Computed values

When CuAu$_3$Pd (P3m1, #156) is calculated with PET-OMat-S (machine-learned potential), the c$_{11}$ is 117.0 GPa, the c$_{12}$ is 141.9 GPa, the c$_{13}$ is 76.26 GPa, the c$_{33}$ is 195.4 GPa and the c$_{44}$ is -21.80 GPa.
When bcc Ti is calculated with LDA (remark: doubtful: the cell is unstable against strain in DFT), the c$_{11}$ is 110.9 GPa, the c$_{12}$ is 126.7 GPa and the c$_{44}$ is 33.89 GPa.
When ScLaO$_3$ (P3m1, #156) is calculated with MACE-MPA-0+D3(BJ) (machine-learned potential), the c$_{11}$ is 157.1 GPa, the c$_{12}$ is 149.6 GPa, the c$_{13}$ is 78.47 GPa, the c$_{33}$ is 146.2 GPa and the c$_{44}$ is 55.56 GPa.
When Mg$_2$SbCl (R3m, #160) is calculated with MACE-MPA-0 (machine-learned potential) (remark: doubtful: the cell is unstable against strain in DFT), the c$_{11}$ is 53.15 GPa, the c$_{12}$ is 45.15 GPa, the c$_{13}$ is 14.88 GPa, the c$_{33}$ is 35.34 GPa and the c$_{44}$ is 11.54 GPa.
When Ni (Im$\bar{3}$m, #229) is calculated with SevenNet-l3i5 (machine-learned potential) (remark: doubtful: the cell is unstable against strain in DFT), the c$_{11}$ is 195.9 GPa, the c$_{12}$ is 240.5 GPa and the c$_{44}$ is 146.5 GPa.
We ran MACE-MPA-0 (machine-learned potential) on Pt$_6$TeSe$_5$ (R32, #155) and found that its c$_{11}$ is 142.7 GPa, its c$_{12}$ is 118.8 GPa, its c$_{13}$ is 89.14 GPa, its c$_{33}$ is 221.8 GPa and its c$_{44}$ is -3.18 GPa.
When ZrHfBa$_2$Se$_6$ (P$\bar{3}$m1, #164) is calculated with SevenNet-l3i5 (machine-learned potential), the c$_{11}$ is 56.37 GPa, the c$_{12}$ is 30.20 GPa, the c$_{13}$ is 16.19 GPa, the c$_{33}$ is 67.73 GPa and the c$_{44}$ is -10.24 GPa.
When LiCl (I4/mmm, #139) is calculated with rev-vdW-DF2, the c$_{11}$ is 71.18 GPa, the c$_{12}$ is 11.97 GPa, the c$_{13}$ is 0.30 GPa, the c$_{33}$ is 16.53 GPa and the c$_{44}$ is -3.77 GPa.